Q: What does r2SCAN+U give for tetragonal cobalt chromium tungsten oxide (CoCrWO6) (P4_2nm) (absolute temperature 300 K)?
A: The κL ∥ a (within one 100 nm grain) is 12 W m⁻¹ K⁻¹, the lattice thermal conductivity along the b axis within a single 100 nm grain is 12 W m⁻¹ K⁻¹ and the grain-interior phonon thermal conductivity parallel to c at 100 nm grain size is 11 W m⁻¹ K⁻¹.